DFT results

- Pd$_6$AuIn$_8$ intermetallic [R$\bar{3}$], neutral point defect Vac$_{Pd}$, 30-atom cell: r2SCAN meta-GGA mean radial displacement of the defect's first coordination shell (positive outward) -0.045 Å, maximum displacement of a host atom from its unrelaxed position 0.182 Å
- lanthanum tin selenide (LaSnSe) [I4/mmm], neutral point defect Se$_{Sn}$, 30-atom cell: r2SCAN meta-GGA mean radial displacement of the defect's first coordination shell (positive outward) 0.028 Å, maximum displacement of a host atom from its unrelaxed position 0.057 Å
- Hf$_2$Cr$_3$Mn intermetallic [R$\bar{3}$m], neutral point defect Vac$_{Hf}$, 24-atom cell: r2SCAN meta-GGA mean radial displacement of the defect's first coordination shell (positive outward) -0.021 Å, maximum displacement of a host atom from its unrelaxed position 0.132 Å
- ordered GaAs$_{0.125}$Sb$_{0.875}$ [P2], neutral point defect Vac$_{Sb}$ (site 1 of 3), 32-atom cell: r2SCAN meta-GGA mean radial displacement of the defect's first coordination shell (positive outward) -0.551 Å, maximum displacement of a host atom from its unrelaxed position 0.749 Å
- Ti2Al5 [P-1], neutral Al-on-Ti antisite, 28-atom cell: r2SCAN meta-GGA mean radial displacement of the defect's first coordination shell (positive outward) 0.012 Å, maximum displacement of a host atom from its unrelaxed position 0.051 Å
- In$_4$BSb$_5$ [Cm], neutral point defect Vac$_{Sb}$ (next to 4 In), 30-atom cell: r2SCAN meta-GGA mean radial displacement of the defect's first coordination shell (positive outward) -0.385 Å, maximum displacement of a host atom from its unrelaxed position 0.880 Å
- potassium lithium iridium oxide (K$_3$LiIrO$_4$) [C2/c], neutral point defect Vac$_{Li}$, 36-atom cell: r2SCAN meta-GGA mean radial displacement of the defect's first coordination shell (positive outward) 0.079 Å, maximum displacement of a host atom from its unrelaxed position 0.116 Å
- Al$_5$GaAs$_4$Sb$_2$ [P3m1], neutral point defect Vac$_{Sb}$ (site 1 of 2), 48-atom cell: r2SCAN meta-GGA mean radial displacement of the defect's first coordination shell (positive outward) -0.212 Å, maximum displacement of a host atom from its unrelaxed position 0.460 Å
- magnesium cadmium zinc selenide (MgCdZnSe$_3$) [P3m1], neutral point defect Cd$_{Zn}$ (site 2 of 2), 48-atom cell: r2SCAN meta-GGA mean radial displacement of the defect's first coordination shell (positive outward) 0.140 Å, maximum displacement of a host atom from its unrelaxed position 0.172 Å
- AlGa$_3$NAs$_3$ [Pm], neutral point defect Al$_{Ga}$ (site 3 of 3), 32-atom cell: r2SCAN meta-GGA (remark: doubtful: the result may have an error that comes from the set-up or the analysis) mean radial displacement of the defect's first coordination shell (positive outward) -0.041 Å
- rubidium sodium beryllium fluoride (Rb$_3$NaBe$_2$F$_8$) [P$\bar{3}$m1], neutral point defect Vac$_{F}$ (5-fold site), 28-atom cell: r2SCAN meta-GGA mean radial displacement of the defect's first coordination shell (positive outward) 0.085 Å, maximum displacement of a host atom from its unrelaxed position 0.394 Å
- niobium platinum germanide (Nb$_4$Pt$_5$Ge$_5$) [C2], neutral point defect Vac$_{Pt}$ (8-fold site), 28-atom cell: HSE06 hybrid DFT mean radial displacement of the defect's first coordination shell (positive outward) -0.169 Å, maximum displacement of a host atom from its unrelaxed position 0.286 Å